{"compound": "PbHgCu2S4", "space_group": "I-42m", "system": "external pressure of 4 GPa", "method": "DFT-PBEsol", "remark": "without LO-TO splitting", "highest phonon wavenumber at q = 0 (without LO–TO splitting) [cm-1]": 317}
{"compound": "CuPdRhTi", "space_group": "Pmmm", "method": "DFT-PBEsol", "bulk modulus [GPa]": 211}
{"compound": "AlCdZnNaSe3S", "space_group": "P1", "method": "DFT-r2SCAN", "E_f [eV atom⁻¹]": -1.03}
{"compound": "LaYPdZn", "space_group": "Amm2", "method": "DFT-r2SCAN", "intrinsic resistivity at 300 K [uOhm cm]": 82.3}
{"compound": "Mn4Ce4SiGe3", "space_group": "I4mm", "system": "external pressure of 10 GPa", "method": "DFT-PBEsol", "volume [Å³/atom]": 16.9}
{"compound": "SnRbP", "space_group": "R3m", "method": "DFT-PBEsol", "lowest zone-centre optic mode frequency (negative when imaginary) [cm-1]": 63.26}
{"compound": "Ti4ZrRh", "space_group": "P4/mmm", "system": "on the lattice of Hf4ZrRh", "method": "DFT-HSE06", "calculated E_gap [eV]": 0.00}
{"compound": "AgGaSe2O8", "space_group": "C2/m", "system": "on the lattice of AgAlSe2O8", "method": "DD-PBE0", "calculated E_gap [eV]": 4.47}